Computed values

Crystal, Case, Method, Remark, Result
amorphous Al2O3 with 7.2 OH per nm², "diethylzinc adsorbed on a full inhibitor layer of aniline (bound by aniline + OH* → C6H6N* + H2O; 4.5 per nm²), less one molecule per cell,, 1.11 nm² cell", r²SCAN+rVV10, not checked against measurements; crowded by its periodic images; one patch of a glass that a learned potential made; the slab has a lower form, E_ads of the molecule (negative = bound) -0.62 eV
TiN(100) (clean surface), "reaction [C4H9S]* + WOCl4 → Cl* + [C4H9S]WOCl3* at a full inhibitor layer of butanethiol (bound by BuSH → C4H9S* + ½ H2; 5.6 per nm²), less one molecule per cell,, A = 1.78 nm², P = 10 Pa", transition-state theory on rev-vdW-DF2//r²SCAN+rVV10, "not checked against measurements; from a constrained structure, not a true saddle; other bonds change too; the adsorbed precursor is ionized, so this holds only at about one per cell; the product can fall back, so it assumes a further step that takes 1 s; the reference layer relaxed to a lower form; the top may be a constrained point on the way into the layer; with estimated vibrations", "log10(r_net / s⁻¹) per site at 250 °C, competing reactions neglected -3.9; log10(r_net / s⁻¹) per site at 400 °C, competing reactions neglected -6.2; log10(r_net / s⁻¹) per site at 550 °C, competing reactions neglected -7.6"
bare Ru(0001), "tricarbonyl(trimethylenemethane)ruthenium adsorbed on a full inhibitor layer of 1,2-ethanedithiol (bound by ethanedithiol → C2H5S2* + ½ H2; 3.2 per nm²), less one molecule per cell,, 1.57 nm² cell", optB88-vdW//r²SCAN+rVV10, "not checked against measurements; the inhibitors move aside, over an unknown barrier", E_ads of the molecule (negative = bound) -2.42 eV
OH-terminated amorphous SiO2 (4.1 OH nm⁻²), "reaction Ru(PhEt)(Et-chd) → Ru(PhEt)* + Et-chd (Ru(PhEt)(Et-chd) = (1-ethyl-1,4-cyclohexadiene)(ethylbenzene)ruthenium) at a full inhibitor layer of trimethoxy(propyl)silane (bound by Si(nPr)(OMe)3 + H* → SiC5H13O2* + CH4O; 2.8 per nm²), A = 1.45 nm², P = 10 Pa", transition-state theory on r²SCAN+rVV10, "not checked against measurements; from a constrained structure, not a true saddle; one patch of a glass that a learned potential made; the slab has a lower form; with estimated vibrations", "log k (base 10, k in s⁻¹) for the surface reaction from the adsorbed state at 250 °C -44.8"
clean (110) facet of W, "reaction HfCp(OMe)3 → C8H13HfO3* + H* (by C-H scission; HfCp(OMe)3 = (cyclopentadienyl)trimethoxohafnium) at a full inhibitor layer of butanethiol (bound by BuSH → C4H9S* + ½ H2; 6.1 per nm²), less one molecule per cell,, 1.48 nm² surface unit cell", r²SCAN+rVV10, "not checked against measurements; an unconfirmed saddle; the inhibitors move aside, over an unknown barrier; the reference layer relaxed to a lower form", "transition-state energy referenced to the reactants at infinite separation 1.27 eV; activation energy from the adsorbed state 2.00 eV; ΔETS = ETS(with inhibitor) − ETS(without inhibitor), best site on each surface 4.56 eV"
OH-terminated amorphous HfO2 (6.7 OH nm⁻²), "reaction [C6H6N]* + HfCpCl3 → Cl* + [C6H6N]Hf(C5H5)Cl2 (HfCpCl3 = trichloro(cyclopentadienyl)hafnium) at a full inhibitor layer of aniline (bound by aniline + OH* → C6H6N* + H2O; 4.2 per nm²), 1.19 nm² surface unit cell", optB88-vdW//r²SCAN+rVV10, not checked against measurements; one patch of a glass that a learned potential made, "transition-state energy referenced to the reactants at infinite separation 0.57 eV; activation energy from the adsorbed state 1.32 eV; reaction energy to the adsorbed products, relative to the separated reactants -0.87 eV; reaction energy from the separated reactants to the separated products 0.18 eV"
clean (111) facet of Cu, "reaction [C6H6N]* + Si(NCO)4 → NCO* + [C6H6N]Si(NCO)3 at a full inhibitor layer of aniline (bound by aniline → C6H6N* + ½ H2; 5.4 per nm²), A = 1.48 nm², P = 10 Pa", transition-state theory on rev-vdW-DF2//r²SCAN+rVV10, "not checked against measurements; a higher saddle may lie on the way; a surface atom is drawn up, over an unknown barrier; an unconfirmed saddle; the separated products may be too high; with estimated vibrations", "log10(r_net / s⁻¹) per site at 150 °C, competing reactions neglected -21.3; log10(r_net / s⁻¹) per site at 250 °C, competing reactions neglected -17.6; log10(r_net / s⁻¹) per site at 350 °C, competing reactions neglected -15.1"
clean (111) facet of Rh, "tetrakis(dimethylamido)hafnium adsorbed, 0.99 nm² surface unit cell", r²SCAN+rVV10, crowded by its periodic images; r2SCAN+rVV10's magnetism here may be an artefact, E_ads of the molecule (negative = bound) -4.06 eV